H-covered GaN(0001), strained by −1.5% in its plane, reaction H* + H* → H2(g) (recombinative desorption) at two neighbouring top atoms (Ga-H and Ga-H), H on three top atoms in four, 1.02 nm² cell; HSE06-D3(BJ)//r²SCAN+rVV10 (remark: r2SCAN+rVV10 missed its lab check on barriers); activation energy barrier (E$_a$): 2.71 eV; activation energy of the reverse reaction starting from the adsorbed products: 0.40 eV
Si(110) surface with H termination, reaction SiH3(g) + H* → SiH4(g) (abstraction by a radical) at a surface Si atom, surface supercell of 1.25 nm²; r²SCAN+rVV10 (remark: this method missed its lab check on barriers; no saddle was found; the barrier from the intact adsorbed state is unknown); forward barrier from the beginning of the reaction path: 0.00 eV; max(E$_j$ − E$_i$) over all states i and later states j of the reaction path, including the desorbed state: 0.14 eV
hydroxylated m-ZrO$_2$($\bar{1}$11) with 4.5 bridging OH/nm², reaction C4H9S* + H2 → BuSH + H* at a full inhibitor layer of butanethiol (bound by BuSH + OH* → C4H9S* + H2O; 3.0 per nm²), supercell area of 1.33 nm²; r²SCAN+rVV10 (remark: this method missed its lab check on layers' densities and losses; a higher saddle may lie on the way; the reference surface relaxed to a lower form; the surface rearranged as it relaxed); activation barrier from the adsorbed state: 0.88 eV; E$_{TS}$ relative to the separated reactants: 0.76 eV
bare monoclinic HfO2(-111), reaction HfCl4 → HfCl3* + Cl* (dissociative adsorption), 1.31 nm² cell; r²SCAN+rVV10 (remark: this method missed its lab check on barriers; a lower path may exist); activation energy from the adsorbed state: 0.81 eV; E$_{TS}$ relative to separated reactants: -2.67 eV; E$_a$,rev: 0.45 eV